DFT results

| Crystal | Space group | System | Theory | net spin moment [μB/atom] |
|---|---|---|---|---|
| Fe2Sn | P63/mmc | - | BEEF-vdW | 1.43 |
| cubic CdO6ReSr2 | Fm-3m, #225 | - | r2SCAN+D3(BJ) | 0.10 |
| cubic F6LiNiRb2 | Fm-3m, #225 | AFM, alternating (001) planes | PBEsol+SOC | 0.00 |
| tetragonal Bi2FeO6Ru | P4/mmm, #123 | - | HSE12s | 0.61 |